Calculated properties

1. GeO₁₆Si₆Sn [No. 5]: PBEsol CBM effective mass 0.79 m0
2. Mg₃Sn [No. 221]: revPBE near-Fermi-level density of states (DOS, window half-width ≈ 0.2 eV) 0.412 states/eV per atom
3. Ba2ScTaO6 [P4/mmm]: PBEsol second-order elastic constant C33 270.4 GPa, second-order elastic constant C44 89.60 GPa
4. FeNiPt [No. 156], (0001) biaxial strain, ε = +1%: PBEsol ε⊥ (normal to the (0001) plane) -0.668 %
5. K2NaAlF6 [Fm-3m]: PBE CBM effective mass 0.54 m0
6. rhombohedral Sb [R-3m], -1.5% biaxial strain in the (0001) plane, other dimensions held: PBEsol lowest zone-center optical phonon frequency (negative if imaginary) 95.69 cm^-1
7. Ni₂O₉S₃ [No. 176]: PBE+U V/N 14 Å^3/atom
8. Cs2AgYCl6 [Fm-3m], +3% uniaxial strain along [001]: PBEsol V/N 30 Å^3/atom